Simulation summary

gaseous ZnC7H15NS2, the monomer of Zn2(S2CNEt2)2(Et)2, from the crystal with space group P21/c, 2 formula units per primitive cell by rev-vdW-DF2 → lowest harmonic wavenumber 17 cm-1